{"formula": "GaAs", "sg": "F-43m", "case": "in tension along [100], other stresses relaxed", "xc": "r2SCAN meta-GGA", "d_min(Ga–As) at peak stress (neighbor pairs of the unstrained lattice) [Å]": 2.67, "max. Ga-As interatomic distance at max. stress (zero-strain neighbor list) [Å]": 2.67}